Simulation summary

We ran r²SCAN+rVV10 on TlRbBr2 [Amm2] and found that its ρ is 5.38 g cm⁻³ and its cohesive energy is 2.99 eV per atom.
When Sn3GaSrK3 [Cc] is calculated with r2SCAN, the ρ is 3.65 g cm⁻³ and the cohesive energy is 2.50 eV per atom.
We ran r2SCAN on CrTiB2 [Amm2] and found that its ρ is 5.46 g cm⁻³, its signed distance to the hull of all other phases (positive above) is 114 meV atom⁻¹, its cohesive energy is 5.86 eV per atom and its N(EF) is 0.17 per eV per atom.
When Fe3Zn [P63/mmc] is calculated with r2SCAN, the ρ is 7.92 g cm⁻³, the cohesive energy is 3.82 eV per atom and the N(EF) is 0.663 per eV per atom.
When MnCo3N4 [I-42m] is calculated with r2SCAN, the ρ is 6.03 g cm⁻³, the cohesive energy is 4.62 eV per atom and the N(EF) is 0.307 per eV per atom.
In experiments on CuPt (rhombohedral mineral, R-3m), the density is 15.63 g/cm³ (calculated from X-ray cell). We ran r2SCAN on CuPt [Pm-3m] and found that its ρ is 16.05 g cm⁻³, its signed distance to the hull of all other phases (positive above) is 60 meV atom⁻¹, its cohesive energy is 4.91 eV per atom and its N(EF) is 1.16 per eV per atom.
We ran r²SCAN+U on Sr3V2O18As4 [P1] and found that its ρ is 4.42 g cm⁻³ and its signed distance to the hull of all other phases (positive above) is 66 meV atom⁻¹.
As measured, NaMnF3 (Pnma) has a density of 3.508 g/cm³ (X-ray density). We ran r²SCAN+U+rVV10 on sodium manganese trifluoride (NaMnF3) [Pnma] and found that its ρ is 3.60 g cm⁻³ and its signed distance to the hull of all other phases (positive above) is -8 meV atom⁻¹.
We ran r²SCAN+rVV10 on NaCaSiO4H [P21] and found that its ρ is 2.83 g cm⁻³, its signed distance to the hull of all other phases (positive above) is -11 meV atom⁻¹ and its cohesive energy is 5.40 eV per atom.
We ran r²SCAN+U on CdFeOCl3 [Cmcm] and found that its ρ is 3.94 g cm⁻³ and its signed distance to the hull of all other phases (positive above) is 193 meV atom⁻¹.
We ran PBEsol on YRb3F6 [P21/c] and found that its ρ is 3.70 g cm⁻³.
When Th2NaO3F3 [P3] is calculated with r2SCAN, the ρ is 8.03 g cm⁻³, the signed distance to the hull of all other phases (positive above) is 147 meV atom⁻¹ and the cohesive energy is 6.53 eV per atom.
When PtScSi [P-62m] is calculated with PBE, the ρ is 9.03 g cm⁻³, the signed distance to the hull of all other phases (positive above) is 43 meV atom⁻¹, the cohesive energy is 5.89 eV per atom and the N(EF) is 0.44 per eV per atom.
When Ba2Cu2NiS4 [Fddd] is calculated with r²SCAN+rVV10, the ρ is 5.13 g cm⁻³, the signed distance to the hull of all other phases (positive above) is 276 meV atom⁻¹, the cohesive energy is 4.34 eV per atom and the N(EF) is 0.55 per eV per atom.
We ran rev-vdW-DF2 on Na2TeI6 [R-3] and found that its ρ is 4.50 g cm⁻³ and its signed distance to the hull of all other phases (positive above) is -11 meV atom⁻¹.
When NaMnGe2O6 [C2/c] is calculated with r2SCAN, the ρ is 4.57 g cm⁻³, the signed distance to the hull of all other phases (positive above) is 4 meV atom⁻¹ and the cohesive energy is 4.85 eV per atom.